Calculated properties

rev-vdW-DF2 gives Ir(C2H4)2Cp adsorbed on Ir(111) precovered with 1.9 (Cp) per nm² (surface cell area 1.61 nm²) (remark: the layer has a lower arrangement that the search missed) a longest Ir-C bond length within the adsorbate of 2.30 Å and a longest C-C bond length within the adsorbate of 1.44 Å.